When the reaction HN(CH3)2* → CH3NHCH2* + H* on Ni-terminated δ-Ni2Si(100) (axes b < a < c) is calculated with rev-vdW-DF2 (remark: not checked against measurements), the ΔE_r (each adsorbed species calculated separately) is 0.52 eV.
When the reaction [C5H7O2]* + MoO2Cl2 → Cl* + [C5H7O2]MoO2Cl* at a full inhibitor layer of acetylacetone (enol) (bound by Hacac + OH* → C5H7O2* + H2O; 0.7 per nm²) on SiOCH, modeled as methylated amorphous SiO2 with 2.8 Si-CH3 and 1.4 OH per nm² (supercell area of 1.45 nm²) is calculated with HSE06-D3(BJ)//r2SCAN+rVV10 (remark: not checked against measurements; one patch of a glass that a learned potential made; the slab may have a lower form), the adsorbed-product state energy with respect to the isolated reactants is 0.74 eV.
When breakdown of SiHCH2CHCH2 already adsorbed on Ni/Si-terminated NiSi(111) into CH2CHCH2* and SiH* is calculated with optB88-vdW//rev-vdW-DF2 (remark: not checked against measurements; the surface itself rearranges), the ΔE_r (each adsorbed species calculated separately) is -0.77 eV.
We ran r2SCAN+rVV10 on the reaction O-H* + MoCl5 → O-MoCl4* + HCl on hydroxylated monoclinic ZrO2(-111) with 4.5 bridging OH nm⁻² (supercell area of 1.33 nm²) (remark: not checked against measurements) and found that its adsorbed-product state energy with respect to the isolated reactants is -3.30 eV, its reaction energy to the fully separated products, referenced to the separated reactants is -2.68 eV and its product desorption energy is 0.62 eV.
We ran RPBE//rev-vdW-DF2 on the reaction AlH2(Me-amd)* → AlH(Me-amd)* + H* on Al/Sc-terminated Al3Sc(111) (Me-amd: N,N'-dimethylacetamidinate) (remark: this method puts whole depositions too far uphill) and found that its ΔE_r (each adsorbed species calculated separately) is -1.62 eV.
We ran rev-vdW-DF2 on the loss of one H atom from adsorbed CH3C(C)CH2 to the Ir(111) surface, leaving CH3C(C)CH* and H* (remark: not checked against measurements) and found that its ΔE_r (each adsorbed species calculated separately) is 0.07 eV.
We ran r2SCAN+rVV10 on the reaction AcOH → OAc* + H* (by O-H scission, opening one of the surface's Si-Si bonds; AcOH = acetic acid) on silicon (100) surface, 2×1 dimer reconstruction, with one hydrogen atom on each dimer atom (supercell area of 1.18 nm²) (remark: not checked against measurements) and found that its adsorbed-product state energy with respect to the isolated reactants is -0.78 eV.
We ran ωB97M-V//r2SCAN+rVV10 on the etch step *In + *OH + HF(g) + NH3(g) → *In-F + H2O(g) + NH3(g) (HF turning OH into H2O, with NH3 as the proton's relay, with its F going to In) on a-InGaZnO4 with 6.9 OH/nm² (cell area 1.16 nm²) (remark: not checked against measurements; one patch of a glass that a learned potential made; other bonds change too; the surface is metastable, as it has a lower form) and found that its energy of the separated products relative to the separated reactants is -0.21 eV.
When SiH3CH3(ads) → CH3(ads) + SiH3(ads) on NbSi2(10-12) with Si termination is calculated with r2SCAN+rVV10//rev-vdW-DF2 (remark: not checked against measurements), the ΔE_r (each adsorbed species calculated separately) is -0.50 eV.
We ran optB88-vdW//r2SCAN+rVV10 on the reaction O-H* + HfCl4 → O-HfCl3* + HCl at a full inhibitor layer of bis(dimethylamino)dimethylsilane (bound by SiMe2(NMe2)2 + H* → SiC4H12N* + C2H7N; 2.0 per nm²), less one molecule per cell, on β-Si3N4(0001) with 6.0 × 10¹⁴ cm⁻² OH and 6.0 × 10¹⁴ cm⁻² NH (supercell area of 1.50 nm²) (remark: not checked against measurements; the slab has a lower form) and found that its reaction energy to the fully separated products, referenced to the separated reactants is -0.37 eV.
We ran rev-vdW-DF2 on the reaction Pt(CH3)2(Cp)* → Pt(CH3)2* + (Cp)* on Si-terminated PtSi(011) (axes b < a < c) (remark: this method puts whole depositions too far uphill; a pose with a barely broken bond is lower) and found that its ΔE_r (each adsorbed species calculated separately) is -0.56 eV.
We ran r2SCAN+rVV10//rev-vdW-DF2 on Si2H6* → SiH3SiH2* + H* on the Si-terminated tetragonal MoSi2(112) surface (remark: not checked against measurements) and found that its ΔE_r (each adsorbed species calculated separately) is -1.33 eV.
We ran RPBE//rev-vdW-DF2 on WOCl3* → WCl3* + O* on the Si-terminated tetragonal WSi2(112) surface (remark: this method puts whole depositions too far uphill; the surface itself rearranges) and found that its ΔE_r (each adsorbed species calculated separately) is -1.15 eV.
We ran rev-vdW-DF2//r2SCAN+rVV10 on the reaction RuO4 → RuO3* + O* at a full inhibitor layer of HCOOH (bound by HCOOH → CHO2* + ½ H2; 7.6 per nm²), less one molecule per cell, on bare Ru(0001) (1.57 nm² cell) (remark: not checked against measurements; the inhibitors move aside, over an unknown barrier) and found that its adsorbed-product state energy with respect to the isolated reactants is -1.65 eV.
We ran optB88-vdW//r2SCAN+rVV10 on the reaction benzotriazole → C6H4N3* + H* (by C-H scission) on bare W(110) (1.13 nm² cell) (remark: not checked against measurements) and found that its adsorbed-product state energy with respect to the isolated reactants is -3.66 eV.
When the reaction SiMe2(nBu)(NMe2) → SiMe2(nBu)* + NMe2* (SiMe2(nBu)(NMe2) = butyl(dimethylamino)dimethylsilane) on pristine (100) surface of TiN (supercell area of 1.16 nm²) is calculated with optB88-vdW//r2SCAN+rVV10 (remark: not checked against measurements), the reaction energy from the separated reactants to the adsorbed products, with the surface annealed is -0.50 eV.
When CHNH* → HCN* + H* on the Al-terminated θ-CuAl2(001) surface is calculated with optB88-vdW//rev-vdW-DF2 (remark: not checked against measurements; the surface itself rearranges), the ΔE_r (each adsorbed species calculated separately) is 0.40 eV.
When the etch step (*Br)2(*O)2HfBr2 → the surface without it + HfBr4(g) (HfBr4 leaving; once the site has reacted with 4 HBr) on adsorbate-free amorphous HfO2 (cell area 1.19 nm²) is calculated with HSE06-D3(BJ)//r2SCAN+rVV10 (remark: not checked against measurements; one patch of a glass that a learned potential made; other bonds change too), the overall reaction energy to the desorbed products is 2.72 eV and the desorption energy (E_des) of the gas-phase product is 2.23 eV.
When CuO–acac bond cleavage in CuO(acac)*, leaving CuO* and acac*, on Cu(111) (acac: acetylacetonate) is calculated with r2SCAN+rVV10//rev-vdW-DF2 (remark: this method puts whole depositions too far uphill), the ΔE_r (each adsorbed species calculated separately) is 0.87 eV.
When PH_ads → H_ads + P_ads on the (211) surface of rhodium is calculated with RPBE//rev-vdW-DF2 (remark: not checked against measurements), the ΔE_r (each adsorbed species calculated separately) is -0.53 eV.
When the reaction Ti(CH3)2Cp2* → Ti(cyclo[CCHCHCHCH])(CH3)2(Cp)* + H* on Si-terminated C54-TiSi2(111) is calculated with r2SCAN+rVV10//rev-vdW-DF2 (remark: this method puts whole depositions too far uphill), the ΔE_r (each adsorbed species calculated separately) is -0.30 eV.
We ran r2SCAN+rVV10//rev-vdW-DF2 on Mo(OH)* dissociation to Mo* + OH* over Si-terminated Mo5Si3(110) (remark: this method puts whole depositions too far uphill) and found that its ΔE_r (each adsorbed species calculated separately) is 0.68 eV.
We ran ωB97M-V//r2SCAN+rVV10 on the reaction OH* + MeSO3H → O3SMe* + H2O (MeSO3H = methanesulfonic acid) on amorphous Al2O3 with 7.2 OH per nm² (1.11 nm² cell) (remark: not checked against measurements; one patch of a glass that a learned potential made; the slab has a lower form) and found that its adsorbed-product state energy with respect to the isolated reactants is -1.81 eV, its reaction energy to the fully separated products, referenced to the separated reactants is -0.41 eV and its product desorption energy is 1.39 eV.
When the reaction Si-O + H2O → Si-OH + H-O of one molecule with one Si-O bond in amorphous phase of CaMgSi2O6 (for one 1.61 Å Si–O bond chosen for a low-energy transition state, attacked Si bonded to 4 O, leaving O bonded to 1 Si and 3 Ca at 94°, 105° and 136° to that bond) is calculated with r2SCAN+rVV10 (remark: this method missed its lab check on reaction energies; a learned potential made the glass; other bonds change too; the search is unsure in glasses with a metal; the attacked bond doesn't fully break), the reaction energy ΔE referenced to the isolated molecule and the bare glass, negative if favorable is -0.14 eV.